| Crystal | Case | Method | Remark | Result |
|---|---|---|---|---|
| β-carborundum | substitutional silver on the carbon site | DD-RSH-CAM | less sure for a partly filled d or f shell | transition level above valence band (+3/+2) 1.29 eV; transition level below conduction band (+3/+2) 1.16 eV; transition level above valence band (+2/+1) 1.76 eV; transition level below conduction band (+2/+1) 0.68 eV |
| amorphous InGaZnO4 of low density (5.53 g/cm³) | In atom (bonded to 5 O; 3.38 Å from the defect) at interstitial H (charge -1; as a hydroxyl; nearest metals Zn at 2.4 Å, Ga at 2.5 Å, In at 2.5 Å, In at 2.8 Å and Ga at 3.2 Å) | HSE06 on r2SCAN geometries | such values missed their lab check, which had only other elements; a learned potential made the glass; metals trap two of the electrons, and in HSE06 such forms are almost never as stable as charge +1; includes a lasting rearrangement of the glass | quadrupole coupling C_Q of ¹¹⁵In 274 MHz |
| gaseous Mg(vinyl)2 | name: divinylmagnesium | ωB97M-V without VV10//ωB97X-D3(BJ) | - | dipole moment 0.38 D |
| the reaction Mo(CH3C(O)CHC(CH2)O)(acac)* → Mo(acac)* + CH3C(O)CHC(CH2)O* on Mo(321) | acac: acetylacetonate | rev-vdW-DF2 | this method puts whole depositions too far uphill | reaction energy (each species adsorbed separately) -0.58 eV |